Within GW (G0W0@PBE), zinc-blende ZnSe (space group F4̄3m) is found to have a computed band gap of 2.36 eV. Experimentally, it has a band gap of 2.67 eV (cubic, 300 K). Within GGA-PBEsol, HfSnS4 (space group I-4) is found to have an E_form of -0.74 eV per atom. SrGa₄ (space group I4/mmm) was studied in GGA-PBE, where its near-Fermi-level density of states (DOS, window half-width ≈ 0.2 eV) equals 0.212 states/eV per atom. beta′-AuZn (+1% uniaxial strain along [111]) was studied in WC, where its basal-plane ρλ equals 8.154 10⁻¹⁶ Ω m² and its c-axis resistivity scaling figure of merit (ρ0λ) equals 8.020 10⁻¹⁶ Ω m².